Calculated properties

r2SCAN+rVV10 gives C<sub>12</sub>H<sub>11</sub>NO<sub>3</sub> (space group P-1) a conduction-band effective mass along a of 1.9 m0.